Crystal  Method  Breaking C-F bond distance at the TS [Å]  Magnitude of the imaginary frequency at the transition state in the rigid-slab approximation [cm⁻¹]  Bader charge on the adsorbate in the transition state (net) [e]  Zero-point energy contribution to the forward activation barrier [eV]
CFO(a) → CO(a) + F(a) on the Ir(100) facet  rev-vdW-DF2  1.46  53  -0.37  -0.03